Calculated properties

r²SCAN gives MgHgPtO4 in Imma an average Bader charge of Mg of 1.75 e, an average Bader charge of Hg of 1.02 e, an average Bader charge of Pt of 1.56 e and an average Bader charge of O of -1.08 e.

r²SCAN gives intermetallic TiPd5Au2 in I4/mmm, tetragonal an average Bader charge of Ti of 1.61 e, an average Bader charge of Pd of -0.27 e and an average Bader charge of Au of -0.13 e.

r²SCAN+rVV10 predicts that Ba3TaP4 (barium tantalum phosphide) in Pnma, orthorhombic has an average Bader charge of Ba of 1.33 e, an average Bader charge of Ta of 1.43 e and an average Bader charge of P of -1.36 e.

r²SCAN predicts that intermetallic La2Pd5Cu5 in Pmmm, orthorhombic has an average Bader charge of La of 1.63 e, an average Bader charge of Pd of -0.58 e and an average Bader charge of Cu of -0.08 e.

r²SCAN+rVV10 predicts that Sb2O2(SO4) in P21212, orthorhombic has an average Bader charge of Sb of 2.05 e, an average Bader charge of S of 4.08 e and an average Bader charge of O of -1.36 e.

r²SCAN gives intermetallic Mn2Zn6Ga in Fmmm, orthorhombic an average Bader charge of Mn of 0.40 e, an average Bader charge of Zn of -0.10 e and an average Bader charge of Ga of -0.21 e.

r²SCAN gives intermetallic ZrPtGa in P-62c, hexagonal an average Bader charge of Zr of 1.76 e, an average Bader charge of Pt of -1.87 e and an average Bader charge of Ga of 0.11 e.

r²SCAN gives SrAl2Si2 (strontium aluminum silicide) in Pnma, orthorhombic an average Bader charge of Sr of 1.42 e, an average Bader charge of Al of 1.76 e and an average Bader charge of Si of -2.47 e.

r²SCAN+rVV10 predicts that Hg2ReF6 (mercury rhenium fluoride) in P-31m, trigonal has an average Bader charge of Hg of 0.38 e, an average Bader charge of Re of 3.01 e and an average Bader charge of F of -0.63 e.

r²SCAN predicts that Ag2InAsS4 in P1, triclinic has an average Bader charge of Ag of 0.47 e, an average Bader charge of In of 1.37 e, an average Bader charge of As of 0.89 e and an average Bader charge of S of -0.80 e.

r²SCAN gives ZnGaCr4Se8 (zinc gallium chromium selenide) in F-43m, cubic an average Bader charge of Zn of 0.82 e, an average Bader charge of Ga of 1.01 e, an average Bader charge of Cr of 1.25 e and an average Bader charge of Se of -0.86 e.

r²SCAN predicts that ordered Hf0.5Zr0.5Pt3 in P63/mmc, hexagonal has an average Bader charge of Hf of 2.02 e, an average Bader charge of Zr of 1.96 e and an average Bader charge of Pt of -0.66 e.

r²SCAN+rVV10 gives rock-salt LaAs in Fm-3m an average Bader charge of La of 1.68 e and an average Bader charge of As of -1.68 e.

r²SCAN gives D022 titanium trialuminide an average Bader charge of Ti of 0.91 e and an average Bader charge of Al of -0.30 e.

r²SCAN gives wurtzite-derived manganese germanium nitride an average Bader charge of Mn of 1.31 e, an average Bader charge of Ge of 2.07 e and an average Bader charge of N of -1.69 e.

r²SCAN predicts that Am3SbO7 in P-1, triclinic has an average Bader charge of Am of 2.08 e, an average Bader charge of Sb of 3.02 e and an average Bader charge of O of -1.32 e.

r²SCAN predicts that intermetallic Ti3Pd2Zn3 in Immm, orthorhombic has an average Bader charge of Ti of 1.15 e, an average Bader charge of Pd of -0.78 e and an average Bader charge of Zn of -0.63 e.

r²SCAN+rVV10 predicts that Cs2HgNbCl6 in C2/m has an average Bader charge of Cs of 0.89 e, an average Bader charge of Hg of 0.02 e, an average Bader charge of Nb of 2.20 e and an average Bader charge of Cl of -0.67 e.

r²SCAN gives Ca2Ni5Sb3 in Cmc21 an average Bader charge of Ca of 1.36 e, an average Bader charge of Ni of -0.28 e and an average Bader charge of Sb of -0.44 e.

r²SCAN gives Fr2ZnPb in Cmcm an average Bader charge of Fr of 0.64 e, an average Bader charge of Zn of -0.22 e and an average Bader charge of Pb of -1.05 e.

r²SCAN predicts that 2H-silver gallium oxide in P63/mmc, hexagonal has an average Bader charge of Ag of 0.52 e, an average Bader charge of Ga of 1.99 e and an average Bader charge of O of -1.26 e.

r²SCAN gives Sc3SnS6 (scandium tin sulfide) in R-3, rhombohedral an average Bader charge of Sc of 1.88 e, an average Bader charge of Sn of 1.47 e and an average Bader charge of S of -1.18 e.

r²SCAN predicts that intermetallic BaPdPtIn5 in Imm2, orthorhombic has an average Bader charge of Ba of 1.29 e, an average Bader charge of Pd of -0.97 e, an average Bader charge of Pt of -1.37 e and an average Bader charge of In of 0.21 e.

r²SCAN predicts that intermetallic CuInSn2 in R3m, rhombohedral has an average Bader charge of Cu of -0.36 e, an average Bader charge of In of 0.25 e and an average Bader charge of Sn of 0.06 e.

r²SCAN predicts that intermetallic CrPd6Ga in P4/mmm, tetragonal has an average Bader charge of Cr of 1.04 e, an average Bader charge of Pd of -0.29 e and an average Bader charge of Ga of 0.68 e.

r²SCAN+U gives Ag2CuPdF6 (silver copper palladium fluoride) in P21/c, monoclinic an average Bader charge of Ag of 0.80 e, an average Bader charge of Cu of 1.43 e, an average Bader charge of Pd of 1.31 e and an average Bader charge of F of -0.72 e.

r²SCAN gives CaAcZnGa in F-43m an average Bader charge of Ca of 1.32 e, an average Bader charge of Ac of 1.34 e, an average Bader charge of Zn of -1.06 e and an average Bader charge of Ga of -1.60 e.

r²SCAN predicts that intermetallic CrIr2Pd in R-3m, rhombohedral has an average Bader charge of Cr of 0.91 e, an average Bader charge of Ir of -0.45 e and an average Bader charge of Pd of -0.01 e.

r²SCAN+rVV10 gives C14H14BrNO in P-1, triclinic an average Bader charge of C of 0.07 e, an average Bader charge of H of 0.17 e, an average Bader charge of O of -1.22 e, an average Bader charge of N of -1.37 e and an average Bader charge of Br of -0.75 e.

r²SCAN predicts that AmTaN3 (americium tantalum nitride) in Pnma, orthorhombic has an average Bader charge of Am of 1.99 e, an average Bader charge of Ta of 2.65 e and an average Bader charge of N of -1.55 e.

r²SCAN+rVV10 gives Ba2As3 in P21/c an average Bader charge of Ba of 1.31 e and an average Bader charge of As of -0.87 e.

r²SCAN+rVV10 predicts that Tl2MgGeSe4 in I-42m, tetragonal has an average Bader charge of Tl of 0.57 e, an average Bader charge of Mg of 1.64 e, an average Bader charge of Ge of 1.01 e and an average Bader charge of Se of -0.95 e.